H_O (one H on an O site) in amorphous In-Ga-Sn oxide with In:Ga:Sn = 1:1:1 by r2SCAN meta-GGA (remark: a learned potential made the glass; not checked against measurements; leaves out levels buried in the valence band; some of its traps are shallow in r2SCAN, and may ionise in a larger cell) => standard deviation over sites of the filled Kohn-Sham defect level (charge -1) 0.49 eV
H interstitial in amorphous In-Ga-Mg-O (In:Ga:Mg = 1:1:1) by HSE06 hybrid DFT (remark: a learned potential made the glass; not checked against measurements; leaves out levels buried in the valence band; some of its traps are shallow in r2SCAN, and may ionise in a larger cell) => standard deviation over sites of the filled Kohn-Sham defect level (charge -1, as a hydroxyl beside two trapped electrons) 0.47 eV
interstitial H atom in amorphous InGaSnZnO of composition In:Ga:Sn:Zn = 2:1:1:2 by HSE06 hybrid DFT (remark: a learned potential made the glass; not checked against measurements; leaves out levels buried in the valence band; some of its traps are shallow in r2SCAN, and may ionise in a larger cell) => standard deviation over sites of the filled Kohn-Sham defect level (charge -1, as a hydroxyl beside two trapped electrons) 0.50 eV
hydrogen interstitial defect in a-Sn-Zn-O, Sn/Zn = 2/1 by HSE06 (relaxed in HSE06) (remark: a learned potential made the glass; not checked against measurements; leaves out levels buried in the valence band; some of its traps are shallow in r2SCAN, and may ionise in a larger cell) => standard deviation over sites of the filled Kohn-Sham defect level (charge -1, as a hydroxyl beside two trapped electrons) 0.53 eV
oxygen vacancy in amorphous Sn–Zn–O (Sn:Zn = 1:1) by DD-PBE0 (remark: a learned potential made the glass; leaves out levels buried in the valence band; some of its traps are shallow in r2SCAN, and may ionise in a larger cell) => standard deviation over sites of the filled Kohn-Sham defect level (charge 0) 0.48 eV
an O vacancy holding one H in amorphous In-Mg oxide (In:Mg = 5:1) by r2SCAN meta-GGA (remark: a learned potential made the glass; not checked against measurements; only 6 of 12 sites gave a value; leaves out levels buried in the valence band; some of its traps are shallow in r2SCAN, and may ionise in a larger cell) => standard deviation over sites of the filled Kohn-Sham defect level (charge -1) 0.32 eV
interstitial H in amorphous Sn-Zn oxide (Sn:Zn = 1:2) by r2SCAN meta-GGA (remark: a learned potential made the glass; not checked against measurements; leaves out levels buried in the valence band; some of its traps are shallow in r2SCAN, and may ionise in a larger cell) => standard deviation over sites of the filled Kohn-Sham defect level (charge -1, as a hydroxyl beside two trapped electrons) 0.27 eV
interstitial H in amorphous In-Sb oxide (In:Sb = 5:1) by r2SCAN meta-GGA (remark: a learned potential made the glass; not checked against measurements; leaves out levels buried in the valence band; some of its traps are shallow in r2SCAN, and may ionise in a larger cell) => standard deviation over sites of the filled Kohn-Sham defect level (charge -1, as a hydroxyl beside two trapped electrons) 0.34 eV
O-vacancy defect in a-In-Sn-Zn-O of metal composition In:Sn:Zn = 3:1:2 (atomic) by r2SCAN meta-GGA (remark: a learned potential made the glass; probably too shallow; leaves out levels buried in the valence band; some of its traps are shallow in r2SCAN, and may ionise in a larger cell) => standard deviation over sites of the filled Kohn-Sham defect level (charge 0) 0.30 eV
oxygen vacancy in amorphous In–Sc–O (In:Sc = 5:1) by HSE06 (relaxed in HSE06) (remark: a learned potential made the glass; probably too shallow; leaves out levels buried in the valence band) => standard deviation over sites of the filled Kohn-Sham defect level (charge 0) 0.20 eV
hydrogen interstitial defect in a-In-Hf-O, In/Hf = 5/1 by HISS (remark: a learned potential made the glass; not checked against measurements; leaves out levels buried in the valence band; some of its traps are shallow in r2SCAN, and may ionise in a larger cell) => standard deviation over sites of the filled Kohn-Sham defect level (charge -1, as a hydroxyl beside two trapped electrons) 0.40 eV